Computed values

When the gas-phase reaction SiH2(NEt2)2 → SiH3(NEt2) + EtN=CHMe is calculated with ωB97M-V//PBE0-D3(BJ) (remark: not checked against measurements), the single-step enthalpy barrier at 298 K is 296.5 kJ/mol, the single-step barrier height in Gibbs free energy at 298 K and 1 bar is 300 kJ/mol, the single-step barrier height in Gibbs free energy at 500 K and 1 bar is 301 kJ/mol and the single-step barrier height in Gibbs free energy at 700 K and 1 bar is 302 kJ/mol.
When the reaction C2H6* → 2 CH3* on Si-terminated C49-TiSi2(021) (axes a < c < b) is calculated with RPBE//rev-vdW-DF2, the Ea from the adsorbed reactant is 2.48 eV and the energy of the activated complex relative to the reactant in the gas phase is 2.58 eV.
We ran G0W0 from r2SCAN + r2SCAN+rVV10 relaxation energies on Cl incorporated on the Sb sublattice in aluminum antimonide (AlSb) in F-43m (remark: a charge may not be stable; spin-orbit coupling matters here, and is left out; not converged with the cell's size; not checked against measurements) and found that its (0/−2) CTL above the VBM is 1.68 eV.
When an O atom (bonded to 3 Ga; 2.71 Å from the defect) at an O vacancy holding one H (charge -1; as H on metal; the missing O was bonded to 2 Ga and 1 Zn; nearest metals Zn at 1.2 Å, Ga at 1.8 Å, Ga at 2.2 Å, Zn at 3.1 Å and Zn at 3.6 Å) in amorphous indium gallium zinc oxide with an atomic ratio of In:Ga:Zn = 1:3:2 is calculated with LAK on r2SCAN geometries (remark: such values missed their lab check; a learned potential made the glass; metals trap two of the electrons, and in HSE06 such forms are almost never as stable as charge +1; includes a lasting rearrangement of the glass), the ¹⁷O quadrupole coupling C_Q (eQV_zz/h) is 5.28 MHz.
We ran r2SCAN-D4//ωB97X-D3(BJ) on the gas-phase dissociative electron attachment e⁻ + SnMe3I → SnMe3⁻ + I (remark: not checked against measurements) and found that its 0 K thermochemical threshold energy is 1.49 eV.
When an inhibitor layer of ethanol (bound by EtOH + OH* → C2H5O* + H2O) on amorphous Ta2O5 with 4.7 OH/nm² (1.27 nm² cell) is calculated with r2SCAN+rVV10 (remark: this method missed its lab check on layers' densities and losses; one patch of a glass that a learned potential made; the slab has a lower form), the reaction energy per molecule for raising the grafting density from 0 to 0.8 nm⁻² is -0.31 eV, the reaction energy per molecule for raising the grafting density from 0.8 to 1.6 nm⁻² is -0.33 eV, the reaction energy per molecule for raising the grafting density from 1.6 to 2.4 nm⁻² is -0.33 eV, the reaction energy per molecule for raising the grafting density from 2.4 to 3.1 nm⁻² is -0.26 eV, the reaction energy per molecule for raising the grafting density from 3.1 to 3.9 nm⁻² is -0.29 eV and the reaction energy per molecule for raising the grafting density from 3.9 to 4.7 nm⁻² is 0.17 eV.
We ran r2SCAN with a full core hole on an O atom (of a hydroxyl; neighbours Zn at 2.13 Å (which has 4 O), In at 2.17 Å (5 O), In at 2.39 Å (5 O); H at 1.018 Å; 1.02 Å from the defect) at interstitial H (charge +1; as a hydroxyl; nearest metals In at 2.5 Å, Zn at 2.5 Å, In at 2.7 Å, In at 2.7 Å and Zn at 2.7 Å) in amorphous indium gallium zinc oxide with an atomic ratio of In:Ga:Zn = 1:1:2 (1 eV broadening, energy scale calibrated to ZnO's measured peak) (remark: such values missed their lab check; a learned potential made the glass) and found that its O K-edge onset energy (σ = 0.25 Mb) is 533.12 eV, its O K-edge XAS centroid (528–548 eV) is 539.11 eV, its O K-edge XANES peak energy (peak 1 of 3) is 534.5 eV, its O K-edge absorption peak energy (2nd of 3 peaks) is 539.5 eV and its position of the 3rd of 3 oxygen K-edge X-ray absorption peaks is 546.0 eV.
When the gas-phase dissociative ionization e⁻ + nPr → C2H5 + CH2⁺ + 2 e⁻ (parent molecule: propyl radical) is calculated with PBE0-D3(BJ)//ωB97X-D3(BJ) (remark: not checked against measurements), the 0 K thermochemical threshold energy is 14.62 eV.
We ran DFT-r2SCAN on a complex of a C interstitial and B incorporated on the Si sublattice in 4H-SiC (4H polytype, charge +1, on the Si site with 4 C at 1.88 to 1.89 Å) and found that its ⟨q_Bader⟩ over 4 Si atoms at 3.1 Å from the defect centre is 2.75 e, its Bader effective charge of an individual C atom at a distance of 3.1 Å from the defect center is -2.73 e, its ⟨q_Bader⟩ over 4 Si atoms at 3.2 Å from the defect centre is 2.74 e and its Bader effective charge of an individual C atom at a distance of 3.7 Å from the defect center is -2.73 e.
We ran r2SCAN+rVV10 on NH2 adsorbed on fluorinated bixbyite Y2O3(111), with 3.1 bridging F per nm² (coverage 0.52 per nm², intact) and found that its adsorption-induced deformation energy of the surface is 0.10 eV, its E(adsorbate in adsorbed geometry) − E(relaxed free adsorbate) is 0.01 eV, its adsorbate-surface interaction energy E_int at the adsorbed geometry is -1.01 eV, its nonlocal dispersion component of E_ads is -0.11 eV, its change in zero-point vibrational energy on adsorption is 0.12 eV and its maximum adsorbate vibrational wavenumber (harmonic approximation) is 3533 cm⁻¹.
When C impurity atom in an interstitial site of the asymmetric 33.6° Σ33 (-2 -13 5)/(-3 -3 2) GB in bcc Mo (site ranked 48 of 76 from the most stable by a learned potential, 0.72 solute atoms per nm²) is calculated with RPBE (remark: not checked against measurements), the energy of segregation from the most favorable bulk Mo site (negative for exothermic segregation) is -0.59 eV.
When the reaction N2* → 2 N* on Si-terminated MnP-type RhSi(011) (axes b < a < c) is calculated with optB88-vdW//rev-vdW-DF2 (remark: not checked against measurements), the reaction energy at infinite separation of the adsorbed species is 1.47 eV.
We ran PBEsol on r2SCAN+rVV10 geometries on Al-substituted rutile TiO2 (8-f.u. supercell, 2 Al_Ti, 1 oxygen vacancy) (lowest arrangement found, (110) film strained 50% of the way to the lattice of IrO2, space group Cm, the ideal rutile cell's axes a ≤ b) (remark: this method missed its lab check) and found that its a-axis high-frequency permittivity ε∞ is 5.68, its ε^∞_bb is 5.68 and its high-frequency dielectric constant along c is 6.46.
We ran DD-PBE0 on HSE06 geometries on Co incorporated on the Hf sublattice in monoclinic HfO2 (charge -1, spin 2, about C1 symmetry) and found that its summed spin population Σρ(Co) is 3.17 electrons, its summed spin population Σρ(Hf) is 0.02 electrons and its summed spin population Σρ(O) is 0.81 electrons.
When an In atom (neighbours O at 2.00, 2.06, 2.12 and 2.12 Å; nearest metal Ga at 3.11 Å; 4.31 Å from the defect) at an O vacancy (charge +1; the missing O was bonded to 2 In and 2 Zn; nearest metals In at 2.2 Å, Zn at 2.4 Å, In at 2.5 Å, Zn at 2.6 Å and Ga at 3.7 Å) in reduced-density amorphous InGaZnO4 (ρ = 5.24 g cm⁻³) is calculated with HSE06 on r2SCAN geometries (remark: a learned potential made the glass; this form is never the stable one in HSE06), the s-channel spin population in the atom's projector augmented-wave sphere is 0.003 electrons, the p contribution to the atom's net spin in its projector augmented-wave (PAW) sphere is 0.002 electrons and the net spin of d character in the atom's projector augmented-wave sphere is 0.000 electrons.
When an adlayer of MeCp on Si-terminated PtSi(011) (axes b < a < c) (1.58 nm² cell) is calculated with optB88-vdW//rev-vdW-DF2 (remark: not checked against measurements), the average formation energy per adsorbate at a coverage of 0.6 nm⁻², relative to gas-phase CH4 and H2 is 5.12 eV, the average formation energy per adsorbate at a coverage of 1.3 nm⁻², relative to gas-phase CH4 and H2 is 5.10 eV, the average formation energy per adsorbate at a coverage of 1.9 nm⁻², relative to gas-phase CH4 and H2 is 5.12 eV, the average formation energy per adsorbate at a coverage of 2.5 nm⁻², relative to gas-phase CH4 and H2 is 5.13 eV, the average formation energy per adsorbate at a coverage of 3.2 nm⁻², relative to gas-phase CH4 and H2 is 5.29 eV and the average formation energy per adsorbate at a coverage of 5.1 nm⁻², relative to gas-phase CH4 and H2 is 5.55 eV.
We ran r2SCAN-D4//ωB97X-D3(BJ) on the gas-phase dissociative ionization e⁻ + AsHPh → AsH + Ph⁺ + 2 e⁻ (remark: not checked against measurements) and found that its 0 K thermochemical threshold energy is 11.21 eV.
We ran DFT-HSE06 on Sb on Sn's site in free-standing monolayer SnO (remark: one charge is never the lowest in HSE06 (negative U); such values missed their lab check) and found that its (+1/0) CTL above the VBM is 2.60 eV, its donor ionization energy (+1/0) is 1.39 eV, its defect level ε(+1/0) with respect to the vacuum level is -3.50 eV, its acceptor ionization energy (0/−1) is 2.49 eV, its (0/−1) CTL below the CBM is 1.50 eV and its defect level ε(0/-1) with respect to the vacuum level is -3.61 eV.
When Si at the coincidence interface of Rh(111) with Si-terminated 3C-SiC(111) (one solute atom per 0.75 nm², matched at 4:3 surface cells, rotated by 30°, SiC strained by 0.7% and 0.7%) is calculated with DFT-r2SCAN (remark: not checked against measurements; an idealized interface, with no sites tried inside the SiC), the min E_seg vs. substitutional solute in bulk Rh (E_seg < 0: segregation favored) is -0.12 eV.
When gaseous MoCl5(SMe2) (name: pentachloro(dimethyl sulfide)molybdenum) is calculated with ωB97M-V//ωB97X-D3(BJ), the Mo 4d character of the orbital vacated on vertical ionization is 60 %, the Cl 3p character of the orbital vacated on vertical ionization is 37 % and the √⟨r²⟩ of the orbital emptied upon vertical ionization is 1.7 Å.
We ran ωB97M-V/SMD//B3LYP-D4 on the third transition state in the aqueous cleavage of the Al-O bond of Al(OH)2(H2O)-OAl(OH)2(H2O) (a cluster model of Al2O3) by oxalic acid (3 further explicit waters, etchant at 1 mol/L, a path on which the metal first binds the new group; at this point: Al-O breaks) and found that its Wiberg bond index of the Al–O bond to the leaving group is 0.10, its q_IAO(central Al) is 1.54 e and its charge of the departing O atom in the intrinsic atomic orbital basis is -0.90 e.
When polar orthorhombic (Pca21) ZrO2 with Lu on 6.25% of the cation sites and Ta on 6.25% of the cation sites (stress-free, one quasi-random Zr28Lu2Ta2O64 cell, uniform polarization reversal with the polar and spacer layers swapping roles) is calculated with HSE06 on r2SCAN+rVV10 geometries (remark: the band's highest image may be no saddle; another path to the same state is lower), the calculated electronic band gap (at the transition state) is 5.82 eV.
When the gas-phase reaction AlMe2I → AlMeI + Me is calculated with ωB97M(2)//PBE0-D3(BJ) (remark: not checked against measurements), the bond dissociation enthalpy at 298 K is 345.8 kJ/mol.
We ran DFT-HSE06 on Zr incorporated on the Si sublattice in β-Si3N4 (charge -1, spin 1/2, about Cs symmetry, nucleus: Si with 4 N at 1.66 to 1.77 Å, 2.94 Å from the atom with the most spin) and found that its atomic spin population (Voronoi partitioning) is 0.012 electrons, its net s-electron spin within the atom's projector augmented-wave sphere is 0.003 electrons, its l = 1 component of the spin population in the atom's PAW sphere is 0.001 electrons and its d contribution to the site's PAW-sphere spin magnetisation is 0.005 electrons.
We ran transition-state theory on r2SCAN+rVV10 on the reaction [C5H13O2Si]* + Mo(cht)(CO)3 → [C5H13O2Si]Mo(cht)(CO)2* + CO (Mo(cht)(CO)3 = tricarbonyl(cycloheptatriene)molybdenum) at a full inhibitor layer of trimethoxy(propyl)silane (bound by Si(nPr)(OMe)3 + H* → SiC5H13O2* + CH4O; 2.8 per nm²), less one molecule per cell, on amorphous SiO2 with 4.1 OH/nm² (1.45 nm² cell, gas at 10 Pa) (remark: not checked against measurements; from a constrained structure, not a true saddle; one patch of a glass that a learned potential made; the constraint may raise the top; the slab has a lower form; with estimated vibrations) and found that its log10 of the forward prefactor in s⁻¹ at 250 °C, with the adsorbed state as the initial state is 12.6 and its log10 of the first-order rate constant for reaction of the adsorbed species, in s⁻¹, at 250 °C is -7.2.
We ran DFT-r2SCAN on one excess H2O in molecular or dissociated (2 OH) form in a-InGaZnO (In/Ga/Zn = 2/3/1) (at a site beside a void where it rests at charge 0 as two hydroxyls, with O bonded to Ga at 1.93 Å, In at 2.21 Å, and O bonded to Zn at 2.04 Å, In at 2.19 Å, Fermi level at the conduction band minimum, against water vapour) (remark: a learned potential made the glass; not checked against measurements, and a related check on crystals missed; without dispersion; one site in one model) and found that its formation energy of the defect in the 0 charge state is -1.81 eV.
We ran r2SCAN+rVV10 on the reaction Ge-H* + PH3 → Ge-PH2* + H2 on H/Ge(100)-(2×1) at one H per dimer atom (1.28 nm² cell) and found that its length of the P-Ge bond created by the reaction, measured in the product is 2.34 Å.
When a H interstitial in W in Pm-3n (another low site, H next to 4 W, 1.75 Å from the nearest ideal W site) is calculated with RPBE on rescaled r2SCAN geometries (remark: not checked against measurements), the ZPE-uncorrected site energy measured from the r2SCAN-preferred hydrogen site (4-fold coordinated by tungsten) is 0.08 eV.
We ran HISS on interstitial H near the Si(110)/SiO2 interface (0.1 Å into the Si from interface 2, bonded to 2 Si at charge +1, bonded to 1 Si at charge -1, Fermi level at the VBM of Si, against H2 molecules) (remark: one site in one model; its depth differs with its charge; not checked against measurements) and found that its formation energy, charge state +1 is 0.34 eV.
We ran scalar-relativistic MP2 on the isolated neutral P–Ni diatomic system (lowest electronic state found, spin-unrestricted) (remark: unlike r2SCAN's) and found that its net number of unpaired spins at a separation of 0.35 Å is 3 and its net number of unpaired spins at a separation of 0.8 Å is 1.
When a Ga dangling bond back-bonded to three N atoms near the interface of SiO2 on the polar faces of GaN (0.6 Å into the GaN from interface 1, the Ga face, (0001), of GaN against SiO2) is calculated with DFT-HSE06 (remark: one site in one model; this method failed its lab check on Si and SiC), the (+1/0) charge transition level above the VBM of GaN is 2.93 eV.
When SiF3N(CH3)2(ads) on IrSi(011) (b < a < c setting) with outermost Si layer is calculated with RPBE//rev-vdW-DF2 (remark: the same calculation in rev-vdW-DF2 missed its lab check), the surface binding energy of the adsorbate, Eb (negative if bound) is 0.13 eV and the formation energy referenced to gas-phase CH4, NH3, SiH4, HF and H2 is -1.51 eV.